DFT results

According to DD-r2SCANH with spin-orbit coupling, Sr2BiGaO6 in P21/c has a calculated band gap of 2.5 eV.